{"formula": "LaPdAu2", "sg": "Pmmn", "xc": "r²SCAN", "product of resistivity and electron mean free path along the least favourable axis [×10⁻¹⁶ Ω m²]": 22.6}
{"formula": "Ca2Pt3ZnAl4", "sg": "P-4m2", "xc": "r²SCAN", "product of resistivity and electron mean free path along the least favourable axis [×10⁻¹⁶ Ω m²]": 27.9}